Calculated properties

Crystal	Space group	Case	Functional	Remark	Result
diamond cubic Si	Fd-3m	Al on Si's site next to Te on Si's site, charge 0, spin 1/2, about C3v symmetry, nucleus: Si with 4 Si at 2.36 Å, 4.49 Å from the atom with the most spin, mean of 3 alike	HSE06 hybrid DFT	the cell is far too small for this state	net spin within the atom's Voronoi cell 0.003 electrons; net s-electron spin within the atom's projector augmented-wave sphere 0.002 electrons
4H-SiC	P63mc	C on Si's site next to Mg on Si's site, 4H polytype, charge 0, spin 1, on the hexagonal site of Si and the quasi-cubic site of Si, about C1 symmetry, nucleus: Si with 4 C at 1.85 to 1.88 Å, 1.85 Å from the atom with the most spin	HSE06 hybrid DFT	the ground state is unsure	net spin within the atom's Voronoi cell 0.015 electrons; net s-electron spin within the atom's projector augmented-wave sphere -0.006 electrons; integrated p spin density inside the atomic PAW sphere -0.015 electrons; d-projected spin magnetization within the atom's PAW sphere 0.022 electrons